First-principles data

MACE-MPA-0 (machine-learned potential) gives monoclinic Ag3Cu2NiIr in Cm an energy of formation of 0.25 eV/atom.